{"compound": "orthorhombic LaRh", "space_group": "Cmcm, #63", "method": "DFT (r2SCAN)", "theoretical band gap [eV]": 0.0}
{"compound": "Li4Ni3Sn(PO4)4", "space_group": "Pm", "method": "r2SCAN+U+rVV10", "theoretical band gap [eV]": 2.2}
{"compound": "orthorhombic Lu2Ir3B6 (041)", "space_group": "Cmmm, #65", "method": "DFT (r2SCAN)", "surface energy [J/m²]": 2.3}
{"compound": "tetragonal AgCuCdSiTe4", "space_group": "I-4, #82", "method": "HSE06 with spin-orbit coupling where it matters, averaged at 300 K, over all directions", "mean hole mass in HSE06 [mₑ]": 0.44}
{"compound": "cubic La3Ag3Sb4", "space_group": "I-43d, #220", "method": "evGW0 from r2SCAN", "least direct gap by evGW0 [eV]": 1.01}
{"compound": "trigonal Ag2InGaO4", "space_group": "P-3m1, #164", "method": "evGW0 from r2SCAN", "least direct gap by evGW0 [eV]": 3.13}
{"compound": "triclinic Ca8CoSi8F48", "space_group": "P1, #1", "method": "DFT (r2SCAN)", "net moment [μB per atom]": 0.0}
{"compound": "monoclinic Pb11InSn4Te16", "space_group": "Cm, #8", "method": "HSEsol", "density [g/cm³]": 7.84, "energy above competing phases [meV/atom]": 20}